r2SCAN+rVV10 predicts that the VS₂–ZrSe₂ monolayer interface has an unrelaxed separation energy per unit area of 0.278 J/m^2, an interfacial spacing of 3.288 Å, a WF of the contact of 5.681 eV and a sheet-induced vacuum level shift of -0.113 eV.
HSE06+SOC gives the InP₀.₆₈₇₅As₀.₃₁₂₅/Zn₀.₈₁₂₅Mg₀.₁₈₇₅Se₀.₄₃₇₅Te₀.₅₆₂₅ heterojunction grown on InP(110) (remark: this method failed a lab check: barrier for electrons) a ΔE_c (Zn0.8125Mg0.1875Se0.4375Te0.5625 relative to InP0.6875As0.3125) of 0.731 eV.
r2SCAN+rVV10 with HSE06 band edges predicts that a hexagonal MoTe₂ (0001)/orthorhombic GeS (100) heterostructure has a ΔE_v (MoTe₂ relative to GeS) of 0.00 eV and a ΔE_c (MoTe₂ relative to GeS) of -0.48 eV.
HSE06+SOC predicts that the Cd₀.₉₃₇₅Hg₀.₀₆₂₅Te/Mg₀.₅Cd₀.₅Te heterojunction grown on CdTe(001) has a ΔE_c (Mg0.5Cd0.5Te relative to Cd0.9375Hg0.0625Te) of 0.566 eV, a ΔE_v (Cd0.9375Hg0.0625Te relative to Mg0.5Cd0.5Te) of 0.349 eV, a calculated band gap of Cd0.9375Hg0.0625Te of 1.134 eV and a calculated band gap of Mg0.5Cd0.5Te of 2.049 eV.